DFT results

In4Se3S [P3m1] by rev-vdW-DF2 => volume 29.2 Å³ per atom
SrMnAsBi [I4/mmm] by DFT-PBE => largest spin moment on one atom 3.648 μB